## ordered Mg$_{0.25}$Cd$_{0.75}$Te [P$\bar{4}$3m], interstitial Cd
r2SCAN+rVV10 with HSE06 band edges results
remark: further charges may be stable
number of unpaired electrons in the +2 charge state: 0.00
number of unpaired electrons in the +1 charge state: 1
number of unpaired electrons in the 0 charge state: 0.00

## Zn$_{2}$Sr$_{6}$N [P2$_{1}$/c], (010) surface plane, Sr termination above Sr
r2SCAN results
shift of the outer Sr atoms toward the vacuum, relative to the slab midplane: -0.07 angstrom

## C6H6N4O3Pb [P-1], S on O's site, site 2i at 0.19 0.34 0.51
r2SCAN+rVV10 with HSE06 band edges results
remark: further charges may be stable
(0/+1) donor level above the valence band: 0.71 eV
(0/+1) donor level below the conduction band: 2.89 eV

## TiSi2O6 [C2/c], Al on Ti's site, in the growth that favours it most
r2SCAN with HSE06 band edges results
energy of defect formation with the Fermi level at the gap centre: 0.72 eV

## CrSr$_{3}$N$_{3}$ [P6$_{3}$/m], (0001) surface plane, CrSr3N3 termination above CrSr3N3
r2SCAN results
work function Φ: 2.4 eV

## GdZnIn [P63/mmc], (0001) surface, ending in half a plane of Gd over ZnIn
r2SCAN results
shift of the outer Gd atoms toward the vacuum, relative to the slab midplane: -0.31 angstrom

## Sn$_{2}$HfBa$_{3}$O$_{9}$ [P$\bar{3}$m1], (01$\bar{1}$1) surface plane, HfSn$_{2}$O$_{6}$ termination above Ba$_{3}$O$_{3}$, from the bulk band edges
r2SCAN results
ionisation energy: 6.0 eV

## WCaO$_{4}$ [I4$_{1}$/a], antisite Ca on the W sublattice
r2SCAN with HSE06 band edges results
remark: further charges may be stable
(+2/+4) transition level above the valence band: 0.93 eV
(+2/+4) transition level below the conduction band: 4.75 eV
(+1/+2) double donor level above the valence band: 1.05 eV
(+1/+2) double donor level below the conduction band: 4.63 eV
(0/+1) donor level above the valence band: 1.72 eV
(0/+1) donor level below the conduction band: 3.97 eV

## InGeTe3 [R-3], (10-14) surface, ending in Te over InTe and Ge, from the bulk band edges
HSE06 results
CBM depth below vacuum: 4.5 eV

## C$_{20}$H$_{44}$Li$_{2}$N$_{4}$ [P$\bar{1}$], H-site vacancy, Wyckoff position 2i (0.46, 0.12, 0.08), chemical potentials set by the decomposition products
r2SCAN+rVV10 with HSE06 band edges results
energy of defect formation with the Fermi level at the gap centre: 1.54 eV

## CdAg$_{2}$SiTe$_{2}$Se$_{2}$ [Fmm2], (101) surface plane, 2 Te termination above Se, from the bulk band edges
HSE06 results
CBM depth below vacuum: 4.6 eV

## MnLi$_{2}$Br$_{6}$ [P$\bar{3}$1m]
HSE06 results
calculated E$_{g}$ (1L): 1.44 eV

## PdCuBiSe$_{3}$ [P2$_{1}$2$_{1}$2$_{1}$], substitutional Ni impurity at the Cu site
r2SCAN with HSE06 band edges results
remark: further charges may be stable
ZPL energy for hole capture by the 0 charge state: 0.65 eV
Franck-Condon shift d$_{FC}$ for capture of a hole by a center of charge 0: 0.08 eV
luminescence peak if a centre of charge 0 captures a hole radiatively: 0.57 eV
PL FWHM (300 K, hole capture, initial charge 0): 0.15 eV

## Sc$_{2}$GeTe$_{4}$ [C2/m], Ge-site vacancy
HSE06 results
(-1/0) acceptor level above the valence band: 0.00 eV
(-1/0) acceptor level below the conduction band: 0.80 eV
(-2/-1) double acceptor level above the valence band: 0.02 eV
(-2/-1) double acceptor level below the conduction band: 0.78 eV

## InLi$_{4}$AsO$_{6}$ [C2], Li-site vacancy, Wyckoff site 2a, x = 0, y = 0.29, z = 0
r2SCAN with HSE06 band edges results
remark: further charges may be stable
number of unpaired electrons in the 0 charge state: 1
number of unpaired electrons in the -1 charge state: 0.00

## wurtzite CdS [P6$_{3}$mc], interstitial Cd
r2SCAN+rVV10 with HSE06 band edges results
remark: further charges may be stable
ZPL energy for hole capture by the +1 charge state: 1.82 eV
Franck-Condon shift d$_{FC}$ for capture of a hole by a center of charge +1: 0.52 eV
⟨ħω⟩ (h⁺ capture, initial q = +1): 23 meV
lower bound on the HR factor for hole capture at charge +1: 22.7
classical hole capture barrier from the configuration coordinate diagram (initial charge +1): 0.81 eV
luminescence peak if a centre of charge +1 captures a hole radiatively: 1.30 eV

## GaScSr$_{2}$O$_{5}$ [Ima2], antisite Sr on the Sc sublattice, in the growth regime where the defect forms most readily
r2SCAN with HSE06 band edges results
remark: further charges may be stable
formation energy E$_{f}$ of the defect with charge +1 for a Fermi level at the top of the valence band: 3.12 eV
formation energy E$_{f}$ of the defect with charge 0 for a Fermi level at the top of the valence band: 2.75 eV
formation energy E$_{f}$ of the defect with charge -1 for a Fermi level at the top of the valence band: 3.84 eV

## SrPd3Al2 [P6/mmm], (10-11) surface, ending in half a plane of Pd over Al
r2SCAN results
shift of the outer Pd atoms toward the vacuum, relative to the slab midplane: -0.30 angstrom

## MoPrO$_{4}$Br [P$\bar{1}$], (100) surface plane, O termination above O and Br
r2SCAN results
remark: 4f levels left out
half the trace of the surface stress tensor (tensile positive): 0.6 N/m

## β-Si$_{3}$N$_{4}$, pair made of a substitutional C impurity at the Si site and a substitutional Ge impurity at the Si site
PBE0 results
E$_{b}$ (C$_\text{Si}^{•}$ + Ge$_\text{Si}^{×}$ -> (C$_\text{Si}$-Ge$_\text{Si}$)$^{•}$, energy released on pairing): 0.27 eV
E$_{b}$ (C$_\text{Si}^{×}$ + Ge$_\text{Si}^{×}$ -> (C$_\text{Si}$-Ge$_\text{Si}$)$^{×}$, energy released on pairing): 0.15 eV
E$_{b}$ (C$_\text{Si}$′ + Ge$_\text{Si}^{×}$ -> (C$_\text{Si}$-Ge$_\text{Si}$)′, energy released on pairing): 0.34 eV
E$_{b}$ (C$_\text{Si}$′′ + Ge$_\text{Si}^{×}$ -> (C$_\text{Si}$-Ge$_\text{Si}$)′′, energy released on pairing): 0.36 eV

## 2H-WS2 [P63/mmc], Ni on W's site, in the growth that favours it most
r2SCAN+rVV10 with HSE06 band edges results
formation energy E$_{f}$ of the defect with charge -4 for a Fermi level at the top of the valence band: 8.61 eV

## Ag$_{2}$SiSe$_{3}$ [P2$_{1}$/c], Ag-site vacancy, Wyckoff 4e, x = 0.27, y = 0.54, z = 0.76
r2SCAN with HSE06 band edges results
(-1/0) acceptor level above the valence band: 0.13 eV
(-1/0) acceptor level below the conduction band: 1.55 eV

## Ir$_{3}$LaSi$_{7}$ [R$\bar{3}$c], (0001) surface plane, a half layer of La termination above 3 Si, from the bulk band edges
r2SCAN results
ionisation energy: 3.9 eV

## CsOH [Pnma], interstitial H
DD-RSH-CAM results
(-1/+1) transition level above the valence band: 5.61 eV
(-1/+1) transition level below the conduction band: 2.16 eV